Relaxed structures from a DFT study of Ag on Al's site in InAl7N8 (Cm)

They can include metastable forms and reference structures, such as a clean host or a free molecule. Learned potentials proposed many of the starting structures, and made any amorphous part.

A periodic cell (AgAl27In4N32, charge -1, net moment 1 μB), relaxed in DD-RSH-CAM:
64
Lattice="-5.0701 6.3149 5.4776 5.0701 6.3149 -5.4776 -5.1002 6.3149 -5.4806" pbc="T T T"
Al -0.022 11.014 -8.202
N -0.737 9.469 -7.436
Al -2.64 9.457 -7.333
Ag -2.504 12.631 -7.302
Al -2.641 15.804 -7.333
N -0.321 12.63 -7.242
N -3.016 6.316 -5.48
N 1.913 6.315 -5.459
N -3.175 9.472 -5.457
In 0.005 9.468 -5.484
N 2.106 9.51 -5.504
N -3.175 15.789 -5.456
Al -0.041 6.316 -5.442
Al -5.129 9.477 -5.444
Al -5.129 15.784 -5.444
N -3.012 12.63 -5.185
N -0.709 7.784 -4.503
Al -2.568 7.887 -4.546
Al 2.516 7.931 -4.539
N -5.761 8.007 -4.463
N -5.748 10.947 -4.471
Al -2.533 11.017 -4.475
N -0.651 11.147 -4.451
Al -2.533 14.243 -4.475
N -5.748 14.314 -4.472
N -5.761 17.253 -4.464
N 1.772 4.496 -2.88
N 1.772 8.136 -2.88
Al -0.043 4.724 -2.762
Al -0.043 7.907 -2.762
N -3.175 4.712 -2.736
Al -5.092 7.932 -2.724
N -3.175 7.918 -2.736
Al -5.106 11.034 -2.727
N -3.194 11.013 -2.68
Al -0.008 11.067 -2.711
Al -5.106 14.227 -2.728
N -3.195 14.249 -2.681
N -0.718 6.316 -1.985
N -5.808 9.477 -1.958
N -0.728 12.63 -1.961
N -0.606 3.142 -1.806
Al -2.503 3.17 -1.826
Al -2.623 6.315 -1.83
Al -2.504 9.461 -1.826
N -0.606 9.489 -1.806
Al -7.587 12.631 -1.821
N -5.665 12.63 -1.819
Al -2.617 12.631 -1.83
N -3.111 6.316 0.05
In 0.02 6.316 -0.037
N -2.964 9.436 -0.027
In -5.064 9.478 -0.006
In -0.022 12.631 -0.002
Al -5.059 6.316 0.092
Al -2.554 11.015 0.939
Al -7.638 11.059 0.932
Al -2.524 4.735 0.966
N -5.721 7.799 1.027
Al -2.524 7.896 0.966
N -5.779 11.162 0.975
N -3.166 4.794 2.774
N -3.166 7.838 2.774
Al -5.078 7.878 2.767

A periodic cell (AgAl27In4N32, charge +2, net moment 2 μB), relaxed in DD-RSH-CAM with forces of up to 0.34 eV/Å left:
64
Lattice="-5.0701 6.3149 5.4776 5.0701 6.3149 -5.4776 -5.1002 6.3149 -5.4806" pbc="T T T"
Al -0.008 11.07 -8.157
N -0.691 9.488 -7.384
N -0.38 12.656 -7.227
Al -2.487 9.215 -7.072
Ag -2.457 12.833 -6.559
N -2.973 6.35 -5.46
In -5.059 6.375 -5.463
N 1.942 6.386 -5.528
Al -0.026 6.348 -5.433
Al -5.125 9.497 -5.391
In 0.031 9.51 -5.411
N 2.119 9.526 -5.423
In -4.886 12.664 -5.448
Al -5.112 15.804 -5.425
N -3.172 15.847 -5.44
N -3.154 9.412 -5.343
Al 2.57 7.928 -4.545
N -5.695 11.001 -4.456
N -5.703 14.329 -4.452
N -0.654 7.799 -4.44
Al -2.528 7.855 -4.434
N -5.748 8.029 -4.428
Al -2.528 10.918 -4.402
N -0.7 11.204 -4.433
Al -2.522 14.409 -4.42
N -5.725 17.293 -4.442
N 1.655 5.037 -3.215
N 1.8 8.112 -2.802
N -3.102 4.741 -2.688
Al -0.526 4.803 -2.673
Al -5.097 7.935 -2.685
N -3.178 7.937 -2.674
Al -0.095 7.9 -2.675
Al -5.097 11.063 -2.697
N -3.18 11.053 -2.667
Al -0.01 11.104 -2.683
Al -5.091 14.238 -2.707
N -3.187 14.272 -2.694
N 1.719 4.488 -2.201
N -5.79 9.507 -1.929
Al -2.583 12.681 -1.868
N -0.7 12.662 -1.929
Al -2.536 3.162 -1.756
N -0.618 3.162 -1.773
N -0.775 6.386 -1.843
Al -2.498 9.467 -1.809
N -0.592 9.518 -1.784
Al -7.661 9.561 -1.796
Al -7.571 12.622 -1.806
N -5.66 12.658 -1.798
Al -2.682 6.38 -1.722
In -5.055 9.494 0.015
N -2.947 9.477 0.014
Al -5.032 6.344 0.104
N -3.128 6.353 0.129
Al -2.411 11.118 0.63
Al -7.649 11.101 0.936
Al -2.477 4.783 0.99
N -5.751 7.816 1.048
Al -2.473 7.919 0.994
N -5.776 11.186 0.995
N -3.164 4.791 2.778
Al -5.079 7.902 2.793
N -3.153 7.883 2.802

A periodic cell (AgAl27In4N32, charge +2), relaxed in HSE06 with forces of up to 0.34 eV/Å left:
64
Lattice="-5.0701 6.3149 5.4776 5.0701 6.3149 -5.4776 -5.1002 6.3149 -5.4806" pbc="T T T"
Al 0.023 11.065 -8.153
N -0.69 9.489 -7.379
Al -2.627 15.816 -7.332
Al 2.527 9.415 -7.201
N -0.326 12.629 -7.212
Al -2.464 9.133 -7.013
Ag -2.495 12.906 -6.582
In -5.069 6.395 -5.464
N -2.983 6.362 -5.475
N 1.931 6.392 -5.532
In -4.901 12.65 -5.482
N -3.18 15.843 -5.457
Al -0.028 6.357 -5.431
Al -5.139 9.494 -5.382
In 0.039 9.508 -5.385
N 2.117 9.52 -5.415
Al -5.111 15.795 -5.441
N -3.166 9.411 -5.333
Al 2.533 7.925 -4.46
N -5.701 11.006 -4.459
N -5.696 14.319 -4.462
N -0.67 7.803 -4.443
Al -2.533 7.855 -4.417
N -5.764 8.026 -4.42
Al -2.53 10.956 -4.441
N -0.695 11.197 -4.424
Al -2.529 14.409 -4.436
N -5.718 17.296 -4.439
N 1.849 5.02 -3.176
N 1.822 8.02 -2.754
N -3.003 4.723 -2.696
Al -0.821 4.805 -2.663
Al -5.12 7.928 -2.675
Al -0.024 7.908 -2.684
N -3.202 7.951 -2.675
Al -5.104 11.059 -2.699
N -3.184 11.066 -2.686
Al -0.008 11.099 -2.682
Al -5.098 14.225 -2.715
N -3.197 14.261 -2.708
N 1.919 4.599 -2.15
N -5.8 9.507 -1.923
Al -2.588 12.682 -1.875
N -0.703 12.67 -1.931
N -0.612 3.176 -1.766
N -0.806 6.413 -1.848
Al -2.498 9.473 -1.835
N -0.601 9.526 -1.781
Al -7.576 12.605 -1.823
N -5.665 12.659 -1.795
Al -2.724 6.422 -1.696
In -5.057 9.501 0.013
N -2.95 9.477 0.005
Al -5.045 6.338 0.113
N -3.134 6.36 0.15
Al -2.382 11.127 0.532
Al -7.649 11.097 0.87
Al -2.485 4.783 0.997
N -5.76 7.826 1.045
Al -2.47 7.921 0.994
N -5.758 11.193 1.002
N -3.168 4.792 2.779
Al -5.081 7.917 2.791
N -3.155 7.893 2.802

A periodic cell (AgAl27In4N32, charge +2), relaxed in DD-RSH-CAM with forces of up to 0.26 eV/Å left:
64
Lattice="-5.0701 6.3149 5.4776 5.0701 6.3149 -5.4776 -5.1002 6.3149 -5.4806" pbc="T T T"
Al 0.026 11.063 -8.152
N -0.676 9.484 -7.375
Al -2.629 15.819 -7.339
Al 2.529 9.417 -7.201
N -0.291 12.628 -7.215
Al -2.437 9.119 -7.006
Ag -2.491 12.947 -6.597
In -5.073 6.396 -5.464
N -2.987 6.363 -5.474
N 1.935 6.381 -5.517
In -4.9 12.647 -5.474
N -3.179 15.839 -5.455
Al -0.036 6.354 -5.428
Al -5.143 9.495 -5.384
In 0.046 9.507 -5.376
N 2.125 9.522 -5.42
Al -5.108 15.794 -5.435
N -3.161 9.419 -5.343
Al 2.541 7.937 -4.457
N -5.7 11 -4.455
N -5.696 14.322 -4.457
N -0.674 7.799 -4.445
Al -2.532 7.855 -4.42
N -5.758 8.029 -4.417
Al -2.53 10.957 -4.431
N -0.697 11.196 -4.422
Al -2.525 14.413 -4.424
N -5.72 17.295 -4.436
N 1.691 4.965 -3.179
N 1.809 8.046 -2.773
N -2.999 4.721 -2.697
Al -0.845 4.805 -2.669
Al -5.107 7.93 -2.675
Al -0.028 7.911 -2.686
N -3.192 7.956 -2.678
Al -5.105 11.054 -2.699
N -3.184 11.062 -2.68
Al -0.009 11.104 -2.681
Al -5.091 14.223 -2.716
N -3.194 14.259 -2.7
N 2.007 4.608 -2.194
N -5.801 9.502 -1.925
Al -2.586 12.68 -1.87
N -0.705 12.673 -1.932
N -0.618 3.178 -1.769
N -0.805 6.41 -1.848
Al -2.495 9.47 -1.831
N -0.603 9.53 -1.776
Al -7.578 12.604 -1.821
N -5.666 12.657 -1.795
Al -2.729 6.424 -1.694
In -5.065 9.503 0.016
N -2.953 9.474 0.007
Al -5.045 6.336 0.113
N -3.134 6.363 0.155
Al -2.37 11.115 0.522
Al -7.656 11.097 0.869
Al -2.481 4.785 0.996
N -5.759 7.825 1.046
Al -2.467 7.92 0.997
N -5.779 11.194 0.994
N -3.167 4.797 2.78
Al -5.081 7.919 2.791
N -3.15 7.898 2.809
